First-principles data

Crystal	Space group	System	Functional	Remark	Result
Ni2Al3	P-3m1	Al monovacancy	GGA-PBEsol	the same calculation in r2SCAN missed its lab check on diffusion in compounds	effective defect formation energy in the stoichiometric compound at 300 °C 2.88 eV
tantalum trialuminide	I4/mmm	Al self-interstitial, TiAl3 prototype, Pearson symbol tI8	r²SCAN	not checked against measurements	effective defect formation energy in the stoichiometric compound at 300 °C 4.12 eV
V_Lu on the Al-terminated C15 Al2Lu(111) surface	-	ideal surface with the energetically preferred termination	GGA-PBEsol	not checked against measurements	effective formation energy with chemical potentials set by the stoichiometric bulk crystal at 300 °C 2.59 eV
dihafnium silicide	I4/mcm	Si_Hf-V_Hf pair	GGA-PBEsol	the same calculation in r2SCAN missed its lab check on diffusion in compounds	effective defect formation energy in the stoichiometric compound at 300 °C 5.90 eV
single lutetium adatom on the lutetium-terminated (010) face of CrB-structured LuSi	-	ideal surface with the energetically preferred termination	RPBE	not checked against measurements; uses lower magnetic states in which it wasn't relaxed; this ideal face wouldn't be stable in equilibrium	effective formation energy with chemical potentials set by the stoichiometric bulk crystal at 300 °C 2.18 eV
adsorbed Ru atom on Al/Ru-terminated Ru2Al3(110) (Os2Al3 type)	-	surface reconstruction not considered	r²SCAN	not checked against measurements; its lowest form is Ru on Al's site plus Al adatom; uses lower magnetic states in which it wasn't relaxed; this ideal face wouldn't be stable in equilibrium	effective formation energy with chemical potentials set by the stoichiometric bulk crystal at 300 °C 1.61 eV
tantalum disilicide	P6_222	Ta–Si vacancy pair	r²SCAN	this method missed its lab check on diffusion in compounds	effective defect formation energy in the stoichiometric compound at 300 °C 3.93 eV
nickel disilicide	Fm-3m	Ni self-interstitial	r²SCAN	not checked against measurements; which defect holds an off-stoichiometry is unsure	effective defect formation energy in the stoichiometric compound at 300 °C 2.89 eV
hafnium monosilicide	Pnma	Hf–Si vacancy pair	GGA-PBEsol	the same calculation in r2SCAN missed its lab check on diffusion in compounds	effective defect formation energy in the stoichiometric compound at 300 °C 4.10 eV
the Pt adatom on Al/Pt-terminated fluorite PtAl2(110)	-	ideal cut	GGA-PBEsol	not checked against measurements; this ideal face wouldn't be stable in equilibrium	effective formation energy with chemical potentials set by the stoichiometric bulk crystal at 300 °C 0.06 eV
the Zr vacancy on Al/Zr-terminated L12 Al3Zr(100)	-	ideal cut, lowest-energy termination	RPBE	not checked against measurements	effective formation energy with chemical potentials set by the stoichiometric bulk crystal at 300 °C 0.59 eV
Al3Ni	Pnma	Ni self-interstitial	RPBE	not checked against measurements	effective defect formation energy in the stoichiometric compound at 300 °C 1.09 eV
Al3Li	Pm-3m	Al_Li-V_Li pair	GGA-PBEsol	the same calculation in r2SCAN missed its lab check on diffusion in compounds	effective defect formation energy in the stoichiometric compound at 300 °C 0.90 eV
Mo adatom on Si-terminated A15 Mo3Si(111)	-	ideal surface with the energetically preferred termination	RPBE	not checked against measurements; its lowest form is Mo on Si's site plus Si adatom; this ideal face wouldn't be stable in equilibrium	effective formation energy with chemical potentials set by the stoichiometric bulk crystal at 300 °C 0.53 eV
Si vacancy in the terminating Si layer of C49 ZrSi2(130)	-	ideal surface with the energetically preferred termination	GGA-PBEsol	not checked against measurements; this ideal face wouldn't be stable in equilibrium	effective formation energy with chemical potentials set by the stoichiometric bulk crystal at 300 °C -0.15 eV
Al adatom on Al/Au-terminated fluorite AuAl2(110)	-	surface reconstruction not considered	r²SCAN	not checked against measurements; this ideal face wouldn't be stable in equilibrium	effective formation energy with chemical potentials set by the stoichiometric bulk crystal at 300 °C -0.04 eV
surface Al vacancy on Al-terminated RhAl(210) (CsCl structure)	-	ideal surface with the energetically preferred termination	r²SCAN	not checked against measurements	effective formation energy with chemical potentials set by the stoichiometric bulk crystal at 300 °C 0.47 eV
Co vacancy on Si-terminated fluorite CoSi2(311)	-	ideal surface with the energetically preferred termination	RPBE	not checked against measurements; a lower form of the defect may exist; may depend on the cell's size; this ideal face wouldn't be stable in equilibrium	effective formation energy with chemical potentials set by the stoichiometric bulk crystal at 300 °C -0.15 eV
single Zr vacancy at the mixed Si/Zr-terminated ZrSi(001) surface (CrB type)	-	surface reconstruction not considered	GGA-PBEsol	not checked against measurements; uses lower magnetic states in which it wasn't relaxed; this ideal face wouldn't be stable in equilibrium	effective formation energy with chemical potentials set by the stoichiometric bulk crystal at 300 °C 0.72 eV
the Cu vacancy on Al-terminated C2/m CuAl(11-1)	-	top atoms shifted to the lowest form found in the cut's own cell, cell with β = 125°	r²SCAN	not checked against measurements; its lowest form is Al vacancy plus Al on Cu's site; this form of the face wouldn't be stable in equilibrium	effective formation energy with chemical potentials set by the stoichiometric bulk crystal at 300 °C -0.06 eV
Al3Hf	I4/mmm	Hf on Al's site paired with one Al vacancy, D022 structure	GGA-PBEsol	the same calculation in r2SCAN missed its lab check on diffusion in compounds; its lowest form is Hf vacancy plus 2 × Hf on Al's site	effective defect formation energy in the stoichiometric compound at 300 °C 2.63 eV
surface Sc vacancy on Sc-terminated ScAl(111) (CsCl structure)	-	ideal surface with the energetically preferred termination	RPBE	not checked against measurements; uses lower magnetic states in which it wasn't relaxed; this ideal face wouldn't be stable in equilibrium	effective formation energy with chemical potentials set by the stoichiometric bulk crystal at 300 °C 0.32 eV
W vacancy on Si-terminated W5Si3-type W5Si3(100)	-	ideal surface with the energetically preferred termination	GGA-PBEsol	not checked against measurements	effective formation energy with chemical potentials set by the stoichiometric bulk crystal at 300 °C 0.66 eV
surface Si vacancy on Si-terminated RuSi(111) (CsCl structure)	-	ideal surface with the energetically preferred termination	r²SCAN	not checked against measurements; this ideal face wouldn't be stable in equilibrium	effective formation energy with chemical potentials set by the stoichiometric bulk crystal at 300 °C 1.74 eV